First-principles data

Task: estimate the r2SCAN with independent particles and HSE06's gap result for Bi2MoO6 (Pca21).
Answer: Abbe number 18.1, spread of the onset of absorption between polarisations 0.29 eV, electronic permittivity by independent particles 5.72, limiting solar efficiency of a film 500 nm thick 1.4 % and absorption coefficient at 589 nm 0.00 per μm

Task: estimate the r2SCAN+rVV10 with independent particles and HSE06's gap result for Ba6PtTi2O11 (Immm).
Answer: Abbe number 19.7, spread of the onset of absorption between polarisations 0.21 eV, electronic permittivity by independent particles 4.67, limiting solar efficiency of a film 500 nm thick 0.8 % and absorption coefficient at 589 nm 0.00 per μm